Calculated properties

## orthorhombic GaLiNi4 (Amm2)
DFT (PBE) results
theoretical bandgap energy: 0.00 eV

## monoclinic F6MgMnNi (Cm)
DFT (PBE) results
formation energy per atom: -2.51 eV per atom

## tetragonal AlLiS2 (P41212)
DFT (r2SCAN) results
formation energy per atom: -1.45 eV per atom

## Rb2AgAs (Cmcm)
r2SCAN+rVV10 results
V/N: 32.0 A^3/atom

## monoclinic F5H3Na2 (C2/m)
hybrid DFT (HSE06) results
V/N: 11.4 A^3/atom

## rhombohedral STl (R-3m)
r2SCAN+rVV10 results
theoretical bandgap energy: 0.00 eV
measured: optical gap 1.0 eV (STl II, α-NaFeO2 type, 298 K, metastable high-pressure phase, measured at ambient pressure; approximate, ±0.1 eV, optical absorption)

## orthorhombic Li5NaO3 (Amm2)
DFT (r2SCAN) results
crystallographic density Dx: 2.22 g/cm³
decomposition energy (negative if stable): 34 meV/atom
atomisation energy per atom: 3.79 eV per atom

## orthorhombic Bi2K2Pt (Cmcm)
r2SCAN+rVV10 results
theoretical bandgap energy: 0.00 eV

## tetragonal MnPdZn (I4mm)
DFT (r2SCAN) results
V/N: 14.5 A^3/atom

## trigonal CoO6Ru2 (P-31m)
r2SCAN+U+rVV10 results
largest local moment: 2.45 Bohr magnetons
saturation magnetisation μ_0M_s: 0.37 T
E(lowest non-FM order) − E(FM): -135 meV per magnetic atom

## rhombohedral B2MgO6Sn2 (R-3)
r2SCAN+rVV10 results
formation energy per atom: -2.31 eV per atom

## Cs2NiO3 (C2/m)
r2SCAN+U results
crystallographic density Dx: 4.56 g/cm³
decomposition energy (negative if stable): 111 meV/atom

## orthorhombic ISeTi (Pmmn), NM calculation
r2SCAN+rVV10 results
V/N: 26.2 A^3/atom

## tetragonal BaCrS2 (P4/nmm)
r2SCAN+rVV10 results
crystallographic density Dx: 4.39 g/cm³
decomposition energy (negative if stable): 5 meV/atom
atomisation energy per atom: 4.70 eV per atom
electronic density of states at the Fermi level N(EF): 0.08 per eV per atom

## LuCu2Si2 (I4/mmm)
DFT (r2SCAN) results
total magnetic moment per atom: 0.00 μ_B/atom

## cubic IrLiSnTh (F-43m)
DFT (r2SCAN) results
formation energy per atom: -0.30 eV per atom

## K2NiF4-type F4K2Zn
r2SCAN+rVV10 results
formation energy per atom: -2.91 eV per atom

## cubic Cl6Fr2KY (Fm-3m)
the Bethe-Salpeter equation (on r2SCAN's bands) results
BSE binding energy of the lowest singlet exciton: 1.972 eV
first bright exciton energy above S1: 380 meV
total oscillator strength of the lowest bright exciton: 1.76 per nm³
lowest bright exciton oscillator strength for optimally polarised light: 1.8 per nm³
E(S1) − E(T1): 187.8 meV

## tetragonal CO3Sr (P41212)
hybrid DFT (HSE06) results
theoretical direct band gap: 7.09 eV

## tetragonal BNi2 (I4/mcm)
DFT (r2SCAN) results
total magnetic moment per atom: 0.00 μ_B/atom

## triclinic Li3Mn2O12Sb3 (P1)
r2SCAN+U results
formation energy per atom: -1.93 eV per atom

## hexagonal CuEuNi4 (P-6m2)
r2SCAN+U, with Eu²⁺ and U = 5 eV results
position of the lowest unoccupied 4f level (r2SCAN+U): 8.9 eV
top of the occupied 4f states (r2SCAN+U): -0.7 eV

## monoclinic I4La4O4Te3 (P2)
r2SCAN+rVV10 results
total magnetic moment per atom: 0.00 μ_B/atom

## orthorhombic F3Mo (Cmmm)
hybrid DFT (HSE06) results
largest local moment: 1.44 Bohr magnetons
saturation magnetisation μ_0M_s: 0.00 T
measured: F3Mo (rhombohedral VF3 type, R-3c): ordered moment 3 μB (for Mo, approximate, neutron diffraction)

## monoclinic InO24Ta9 (C2/c)
DFT (r2SCAN) results
formation energy per atom: -2.98 eV per atom

## rhombohedral In3Li3Mn2O8 (R3m)
r2SCAN+U results
formation energy per atom: -1.98 eV per atom

## CaLa2FeO6 (C2/m)
r2SCAN+U results
V/N: 13.4 A^3/atom

## TaXeF7 (P1)
r2SCAN+D4 results
formation energy per atom: -2.53 eV per atom

## orthorhombic BeBrF (C2221)
r2SCAN+rVV10 results
total magnetic moment per atom: 0.00 μ_B/atom

## cubic Br3CsSn
HSEsol results
theoretical direct band gap: 0.62 eV
theoretical fundamental gap including spin–orbit effects: 0.24 eV
crystallographic density Dx: 4.24 g/cm³
decomposition energy (negative if stable): 6 meV/atom

## cubic Cr4Cu3O12Y (Im-3)
r2SCAN+U results
crystallographic density Dx: 5.90 g/cm³
decomposition energy (negative if stable): -19 meV/atom

## rhombohedral CrO6Rb3Sc2 (R-3m)
DFT (PBEsol) results
formation energy per atom: -2.39 eV per atom